KBO2 (R-3c), neutral O vacancy (6-fold site), 48-atom cell / HSE06 / theoretical widest gap near the Fermi level 3.482 eV / theoretical gap between filled and empty levels 3.482 eV
hexagonal BaTiO3 (P63/mmc) / WC / theoretical widest gap near the Fermi level 1.761 eV / theoretical gap between filled and empty levels 1.761 eV; vs experiment: BaTiO3 (perovskite, P4mm): band gap = 3.22 eV
davemaoite (calcium metasilicate) (Pm3̄m, no. 221), Pd substitutional on Ca (Pd(Ca)), doped with 25% palladium / GW (G₀W₀@r2SCAN) (remark: doubtful: the cells may differ in a second way, such as a distortion that only some of them made, so their differences needn't come from the stated change) / theoretical widest gap near the Fermi level 3.120 eV / theoretical gap between filled and empty levels 3.120 eV
high-pressure clinoenstatite (MgSiO3) (C2/c), In substituting for Mg (site 1 of 2), 1 in 12 / PBE0 / theoretical widest gap near the Fermi level 4.610 eV / theoretical gap between filled and empty levels 1.637 eV / net spin moment of the cell 1 μB / largest spin moment on one atom 0.252 μB; vs experiment: undoped MgSiO3 (enstatite, Pbca): band gap = 8.8 eV (300 K, normal-incidence specular reflectance)
Cu₂CdSiS₂Se₂ (C2, no. 5), Sb substitutional on Cd (Sb(Cd)), 1 out of 4 / r2SCAN+D3(BJ)-ATM (remark: doubtful: the moment doesn't fit the electron count, so bands are partly filled on this k-mesh) / theoretical widest gap near the Fermi level 0.214 eV / theoretical gap between filled and empty levels 0.000 eV
Zn₂GeSiN₄ (I4̄2m, no. 121) / HSE06 / theoretical widest gap near the Fermi level 3.274 eV / theoretical gap between filled and empty levels 3.274 eV
RhSbO4 (I41md), neutral H interstitial, 24-atom cell / r2SCAN+D3(BJ) / theoretical widest gap near the Fermi level 0.522 eV / theoretical gap between filled and empty levels 0.000 eV
RbBC4N4 (I41/a), neutral Rb vacancy, 40-atom cell / HSE06 / theoretical widest gap near the Fermi level 7.333 eV / theoretical gap between filled and empty levels 0.000 eV / net spin moment of the cell 1 μB / largest spin moment on one atom 0.041 μB
defect chalcopyrite zinc gallium selenide, Bi substitutional on Zn (Bi(Zn)), 1 out of 5 / HSE06 / theoretical widest gap near the Fermi level 1.617 eV / theoretical gap between filled and empty levels 0.525 eV / net spin moment of the cell 1 μB / largest spin moment on one atom 0.293 μB; vs experiment: undoped ZnGa2Se4 (defect chalcopyrite, I-4): band gap = 2.2 eV (298 K, approximate)
In₂Ga₂P₃As (Fmm2, no. 42), Al substitutional on Ga (Al(Ga)), 1 out of 8 / HSE06 / theoretical widest gap near the Fermi level 1.510 eV / theoretical gap between filled and empty levels 1.510 eV
Ga₈Te₃Se₃S₂ (Cm, no. 8) / r2SCAN+D3(BJ) / theoretical widest gap near the Fermi level 0.814 eV / theoretical gap between filled and empty levels 0.814 eV
MgCd₆ZnSe₈ (P4̄2m, no. 111), Te substitutional on Se (Te(Se)) (next to 3 Cd and 1 Mg), 1 out of 16 / DD-r2SCANH / theoretical widest gap near the Fermi level 2.183 eV / theoretical gap between filled and empty levels 2.183 eV
cadmium iodide (CdI₂), Br substitutional on I (Br(I)) in a sheet, 1 out of 24 / HISS / theoretical widest gap near the Fermi level 3.818 eV / theoretical gap between filled and empty levels 3.818 eV
nickel orthosilicate (Ni₂SiO₄) (Fd3̄m, no. 227), Au substitutional on Ni (Au(Ni)), 1 out of 16 / HSE06 (remark: doubtful) / theoretical widest gap near the Fermi level 2.159 eV / theoretical gap between filled and empty levels 1.074 eV / net spin moment of the cell 29 μB / largest spin moment on one atom 1.720 μB
wurtz-stannite Ag₂CdGeS₄ / rev-vdW-DF2 / theoretical widest gap near the Fermi level 0.582 eV / theoretical gap between filled and empty levels 0.582 eV; vs experiment: Ag2CdGeS4 (orthorhombic): band gap = 2.32 eV
Cd₃Zn₂S₂Se₃ (R3m, no. 160), Te substitutional on S (Te(S)) (next to 3 Cd and 1 Zn), doped with 25% tellurium / HSE06 / theoretical widest gap near the Fermi level 0.561 eV / theoretical gap between filled and empty levels 0.561 eV